{"compound": "rearranged form of amorphous HfO2 with F, then modified (O replaced by 2 F: 3.3 per nm²)", "system": "recoil ejection of HfF5 from the surface, outward normal kick, whole HfF5 moiety with shared ligands, anchored by 1 Hf-O, 1 Hf-F and 4 F-Hf bonds, Hf 2.21 Å below the highest atom, 1.19 nm² cell, 0 K", "method": "r²SCAN", "remark": "a learned potential made the glass", "average Bader charge on the bonded F neighbours prior to recoil [e]": -0.79, "average Bader charge on the bonded Hf neighbours prior to recoil [e]": 2.72, "average Bader charge on the bonded O neighbours prior to recoil [e]": -1.28}
{"compound": "F/W(110) at a coverage of 7.1 atoms/nm²", "system": "recoil ejection of WF from the surface, whole-group outward normal kick of WF (shared ligands counted), surface bonds 10 W-W + 1 W-F + 1 F-W, W depth 1.55 Å below the highest atom, 0.85 nm² cell at 0 K", "method": "r²SCAN", "average Bader charge on the bonded F neighbours prior to recoil [e]": -0.70, "average Bader charge on the bonded W neighbours prior to recoil [e]": 0.20}